formula & symmetry & theory & volume [Å³/atom] \\
\hline
CsBiCrCl6 & C2 & r2SCAN+U+rVV10 & 34.0 \\